Simulation summary

crystal	space group	case	method	remark	¹⁷O quadrupolar coupling constant C$_Q$ [MHz]	net spin within the atom's Voronoi cell [electrons]
HfO2	Pca21	Mg on Hf's site, charge -1, spin 1/2, about C1 symmetry, nucleus: O with 1 Mg at 2.11 Å and 2 Hf at 2.24 to 2.26 Å, with the most spin	r2SCAN on HSE06 geometries	this charge is never the stable one; the electron may be partly the host's own	-13.0	0.768